Simulation summary

crystal & symmetry & theory & nearest neighbours (P–O) [Å] & nearest neighbours (Mo–O) [Å] & nearest neighbours (Zn–O) [Å] & nearest neighbours (Ni–O) [Å] \\
\hline
Mo1 Ni1 O9 P2 Zn1 & No. 62 & r2SCAN+U & 1.52 & 1.91 & 2.00 & 2.04 \\